Relaxed structures from a DFT study of these cases:
- a Ga dangling bond (backed by three N) with added NH2 near the interface of SiO2 on the polar faces of GaN
- a Ga dangling bond (backed by three N) near the interface of SiO2 on the polar faces of GaN

They can include metastable forms and reference structures, such as a clean host or a free molecule. Learned potentials proposed many of the starting structures, and made any amorphous part.

A periodic cell (Ga79H7N76O73Si33), relaxed in HSE06:
268
Lattice="11.4786 0 0 -0.4415 11.4701 0 0.483 -0.349 25.1699" pbc="T T T"
N 2.31 8.864 0.443
N 8.463 7.222 0.513
N 4.602 11.128 0.612
N 9.387 4.199 0.701
N 6.254 4.894 0.745
N 3.232 5.747 0.716
N 0.125 6.494 0.723
N 5.417 8.028 0.693
N 10.716 9.579 0.827
N 1.896 0.473 0.857
N 10.319 1.203 0.908
N 7.202 1.939 0.901
N 1.017 3.483 0.853
N 7.725 10.368 0.852
N 4.12 2.735 0.969
Ga 4.08 9.363 1.224
Ga 8.019 5.448 1.265
Ga 1.889 7.076 1.263
Ga 10.26 7.752 1.255
Ga 7.204 8.563 1.331
Ga 1.034 10.101 1.322
Ga 6.765 0.128 1.395
Ga 3.727 0.896 1.354
Ga 8.982 2.446 1.434
Ga 2.773 4.008 1.434
Ga 11.128 4.753 1.365
Ga 5.006 6.217 1.371
Ga 0.569 1.718 1.499
Ga 5.889 3.201 1.528
Ga 9.461 10.903 1.493
N 1.909 7.059 3.241
N 10.256 7.791 3.241
N 4.102 9.327 3.223
N 3.691 0.899 3.33
N 11.152 4.737 3.321
N 8.064 5.509 3.253
N 4.998 6.268 3.309
N 7.198 8.549 3.282
N 1.03 10.078 3.28
N 6.764 0.132 3.352
N 0.592 1.689 3.417
N 8.96 2.448 3.381
N 5.883 3.203 3.439
N 2.778 3.99 3.366
N 9.426 10.857 3.413
Ga 3.227 5.786 3.937
Ga 0.13 6.542 3.891
Ga 8.514 7.272 3.935
Ga 5.425 8.059 3.926
Ga 2.358 8.825 3.928
Ga 10.748 9.555 3.947
Ga 1.923 0.386 3.955
Ga 10.294 1.181 4.016
Ga 7.205 1.912 4.014
Ga 4.099 2.688 3.993
Ga 1.009 3.486 3.988
Ga 9.376 4.248 3.956
Ga 6.323 5.01 3.983
Ga 7.649 10.326 3.977
Ga 4.557 11.088 3.959
N 1.912 0.383 5.904
N 4.102 2.695 5.939
N 1.01 3.475 5.919
N 9.366 4.244 5.903
N 6.311 5.01 5.932
N 3.245 5.776 5.88
N 0.141 6.546 5.858
N 8.514 7.281 5.896
N 5.441 8.05 5.9
N 2.366 8.829 5.888
N 10.754 9.573 5.899
N 7.656 10.328 5.933
N 4.565 11.09 5.921
N 10.296 1.17 5.955
N 7.197 1.921 5.951
Ga 3.669 0.895 6.537
Ga 0.603 1.67 6.538
Ga 2.779 4.004 6.518
Ga 11.143 4.757 6.48
Ga 1.922 7.039 6.5
Ga 10.277 7.805 6.526
Ga 6.776 0.133 6.567
Ga 8.964 2.448 6.554
Ga 5.88 3.219 6.555
Ga 8.062 5.516 6.589
Ga 4.991 6.275 6.581
Ga 7.203 8.553 6.573
Ga 4.127 9.311 6.567
Ga 1.029 10.082 6.56
Ga 9.431 10.84 6.564
N 2.764 4.013 8.45
N 11.117 4.76 8.403
N 1.951 7.031 8.435
N 6.792 0.137 8.52
N 3.671 0.895 8.484
N 0.63 1.667 8.48
N 8.963 2.435 8.49
N 5.876 3.222 8.506
N 10.264 7.815 8.476
N 7.213 8.56 8.54
N 4.147 9.305 8.541
N 1.036 10.082 8.527
N 9.459 10.841 8.519
N 8.037 5.512 8.555
N 4.991 6.266 8.557
Ga 4.076 2.719 9.028
Ga 0.975 3.502 9.019
Ga 0.161 6.541 8.972
Ga 10.332 1.186 9.103
Ga 7.198 1.939 9.143
Ga 9.379 4.219 9.113
Ga 2.351 8.79 9.13
Ga 4.575 11.122 9.097
Ga 1.925 0.39 9.189
Ga 6.279 4.98 9.246
Ga 3.221 5.749 9.2
Ga 8.524 7.286 9.198
Ga 5.48 8.021 9.21
Ga 10.763 9.555 9.2
Ga 7.701 10.346 9.178
N 0.219 6.572 10.839
N 4.015 2.732 10.928
N 0.875 3.564 10.92
N 10.388 1.216 11.012
N 7.167 1.945 11.093
N 9.35 4.199 11.053
N 2.399 8.777 11.079
N 7.776 10.376 11.119
N 4.578 11.128 11.073
N 1.972 0.384 11.207
N 3.216 5.682 11.179
N 8.517 7.271 11.187
N 5.497 8.031 11.237
N 10.811 9.493 11.208
N 6.226 4.947 11.264
Ga 11.089 4.884 11.499
Ga 4.149 9.329 11.458
Ga 3.773 0.993 11.649
Ga 2.627 3.867 11.646
Ga 10.354 7.634 11.643
Ga 6.833 0.148 11.709
Ga 0.65 1.756 11.707
Ga 8.984 2.398 11.706
Ga 5.75 3.105 11.724
Ga 9.578 10.911 11.74
Ga 8.033 5.443 11.775
Ga 1.887 6.992 11.782
Ga 7.287 8.634 11.899
Ga 1.102 10.033 11.875
Ga 4.922 6.247 11.979
O 10.661 5.992 13.04
N 1.748 2.69 13.113
O 4.879 2.095 13.206
H 1.662 6.923 13.295
O 10.712 -0.035 13.374
O 6.108 11.24 13.426
O 8.919 1.92 13.453
O 8.222 5.249 13.56
O 1.459 9.721 13.621
H 1.153 3.271 13.697
O 7.409 8.963 13.695
H 2.283 2.17 13.802
O 4.761 6.361 13.805
Si 9.645 5.53 14.233
Si 9.714 0.82 14.331
Si 6.968 10.338 14.443
Si 4.97 2.418 14.814
O 6.06 3.623 14.912
O 3.128 8.063 14.949
Si 2.317 9.467 14.94
O 10.198 4.209 14.968
O 3.424 10.661 15
O 8.252 11.199 14.976
Si 3.887 6.649 15.131
O 3.507 2.922 15.321
O 2.765 5.444 15.269
O 9.629 6.772 15.276
O 10.57 1.629 15.464
O 5.39 1.167 15.728
O 5.942 10.141 15.696
O 0.985 3.444 15.787
Si 10.875 3.137 15.965
Si 2.493 4.012 15.973
O 7.352 5.823 16.035
Si 4.644 11.058 15.99
Si 6.776 4.299 16.197
O 1.43 9.521 16.275
Si 8.52 6.908 16.432
O 4.72 6.714 16.56
O 7.904 3.281 16.725
O 8.171 8.479 16.652
O 10.434 9.885 16.892
O 5.631 4.416 17.34
O 10.331 3.29 17.498
O 2.693 4.138 17.537
Si 0.433 9.587 17.513
Si 8.955 9.626 17.503
O 4.173 10.823 17.514
O 8.012 10.919 17.723
Si 5.259 5.904 17.883
O 9.108 6.429 17.86
Si 8.802 3.167 18.075
O 0.479 8.171 18.321
O 0.886 10.791 18.518
O 6.6 6.413 18.689
O 8.536 1.785 18.846
Si 4.83 -0.17 19.042
Si 7.956 0.289 19.026
Si 2.749 4.869 18.958
O 4.081 5.795 18.982
O 9.308 9.162 19.021
O 8.349 4.337 19.11
Si 8.131 5.947 19.063
O 6.369 0.276 19.187
O 1.453 5.805 19.184
O 3.949 1.168 19.293
Si 0.969 7.294 19.594
O 2.839 3.646 19.985
O 3.981 10.055 20.019
Si 1.156 -0.159 20.052
O 2.253 8.029 20.236
O 1.611 1.375 20.302
Si 3.082 2.089 20.311
Si 9.391 10.081 20.358
O 8.107 11.054 20.365
O 10.651 11.085 20.447
O 8.598 6.603 20.453
O 11.223 7.112 20.656
Si 2.834 9.363 20.942
O 1.623 10.426 21.046
Si 9.76 7.349 21.297
O 9.475 8.934 21.476
O 3.928 2.184 21.68
O 5.355 0.054 22.346
O 3.23 8.927 22.459
Si 4.824 1.485 22.81
O 9.647 6.754 22.822
O 5.726 8.97 23.416
O 4.941 4.511 23.49
O 11.066 4.607 23.544
O 1.132 7.651 23.527
O 9.8 2.243 23.618
O 6.029 2.261 23.57
O 8.371 4.417 23.639
O 2.344 5.053 23.564
O 1.13 1.185 23.745
O 6.976 6.576 23.662
O 7.794 -0.239 23.819
O 4.277 6.932 23.814
O 8.318 8.646 23.837
Si 2.3 8.702 23.789
Ga 5.609 10.711 23.785
O 9.913 10.659 23.838
Ga 0.778 5.901 23.933
Si 8.528 7.062 23.946
O 1.662 10.204 23.883
O 3.705 1.037 23.962
Si 9.801 3.779 24.048
Ga 6.61 4.017 23.964
Ga 10.863 0.899 24.105
Si 3.79 5.399 24.09
Si 5.741 7.572 24.095
Si 2.321 0.28 24.271
Si 8.449 10.177 24.255
H 7.655 1.552 25.047
H 1.509 3.078 25.002
H 11.145 9.351 24.983
H 4.688 2.402 25.126
